Simulation summary

PET-OMat-S (machine-learned potential) run on Sc3FeGa3Sn2 (space group P-62m) finished: elastic constant C44 = 58.02 GPa, Poisson's ratio (Hill) = 0.288, speed of sound (longitudinal, polycrystalline) = 4.518 km s⁻¹, speed of sound (shear waves, polycrystal) = 2.465 km s⁻¹, ΘD (elastic) = 303.9 K
HSE06 run on Sr2NiGe2 (space group C2/m) finished: N(E) within ~0.4 eV of EF = 0.475 states/eV per atom
LDA run on Ga2Al6P6BiSb (space group Cm) (remark: doubtful: it includes the strain energy of another functional's geometry) finished: mixing enthalpy with respect to P3m1 GaAl3P3Sb and P3m1 GaAl3P3Bi = 0.932 meV atom⁻¹
r²SCAN run on (100) In4GaAs2Sb3 surface (space group I-4m2), slab thickness = 8.9 Å finished: surface energy = 0.46 J/m2
HSE06 run on ZrB12 (space group Fm-3m), (001) surface, 11.0 Å film finished: N(E) within ~0.2 eV of EF = 0.118 states/eV per atom
PBEsol run on Ti2PtNiCu2Al2 (space group P-4m2), V substituting for Ti, 1 in 8 finished: N(E) within ~0.4 eV of EF = 0.456 states/eV per atom
SevenNet-l3i5 (machine-learned potential) run on Nb4Co3Rh (space group Fmm2) finished: E_form = -0.15 eV per atom
PET-OMAD-S (machine-learned potential) run on Ba4AuPTeS (space group Pm) finished: cell volume per atom = 35.9 Å^3/atom
SevenNet-0+D3(BJ) (machine-learned potential) run on SrCa2In4O9 (space group R32) finished: cell volume per atom = 14.3 Å^3/atom
PBEsol run on In6P2As3Sb (space group Pmm2), neutral V_In (site 2 of 4), 24-atom cell, μi = μi(pure element) (remark: doubtful) finished: formation energy E_f = 3.59 eV
LDA run on YTlGeBr6 (space group P312), (11-20) surface, 7.2 Å film finished: EA = 3.66 eV
HSE06 run on K4Ta3BiO12 (space group Im-3m), neutral V_Ta, 40-atom cell, μi = μi(pure element) (remark: doubtful: it includes the strain energy of another functional's geometry) finished: formation energy E_f = 21.25 eV
r²SCAN run on Sr3Nb4O12 (space group Im-3), W_Nb, on 1 of 8 sublattice sites finished: lattice parameter a = 7.977 Å, avg. dopant–NN distance (6 neighbors) = 1.966 Å, per-atom volume change ΔV/V0 = -0.632 %
TASK run on Mo3VS6Se2 (space group P-6m2) finished: maximum local spin moment = 1.215 μ_B
r2SCAN+D3(BJ) run on YbLuO2Cl2 (space group P2/m) (remark: 4f levels left out) finished: calculated Eg = 5.01 eV
r²SCAN run on (010) Ga2PAs surface (space group P21/m), slab thickness = 9.8 Å finished: surface energy = 0.85 J/m2
vdW-DF-cx run on Sr8Te3Se3 (space group C2/m) finished: N(E) within ~0.4 eV of EF = 0.267 states/eV per atom
r²SCAN run on W3Mo13 (space group Amm2), neutral Mo vacancy (site 2 of 7), 32-atom cell (remark: doubtful) finished: N(E) within ~0.4 eV of EF = 0.549 states/eV per atom
HSE06 run on (11-20) Cd3HgS2Te2 surface (space group P3m1), slab thickness = 6.5 Å finished: calculated minimum direct band gap = 2.324 eV
PET-OMAD-S (machine-learned potential) run on (11-20) Si3CGe2 surface (space group P3m1), slab thickness = 7.3 Å finished: surface energy = 0.75 J/m2
optB86b-vdW run on CaSn2S5 (space group Pmmn), neutral Sn_i, 32-atom cell, μi = μi(pure element) (remark: doubtful: it includes the strain energy of another functional's geometry) finished: formation energy E_f = -0.47 eV
TM run on Pd5AgSi (space group P4/mmm), Au_Pd (12-fold site), on 1 of 20 sublattice sites (remark: doubtful: it includes the strain energy of another functional's geometry) finished: substitution energy = -0.16 eV
HSE06 run on Ta2Mo3 (space group I4/mmm), Re_Mo (14-fold site), on 1 of 15 sublattice sites (remark: doubtful: it includes the strain energy of another functional's geometry) finished: substitution energy = -0.65 eV
rev-vdW-DF2 run on HfSn2S6 (space group C2/m) finished: threshold energy for strong absorption (10 per micrometer) = 1.900 eV, reflectance R at λ = 589 nm = 34.34 %, 589 nm refractive index = 3.676, k at 589 nm = 0.728, 193 nm refractive index = 2.061, k at 193 nm = 2.601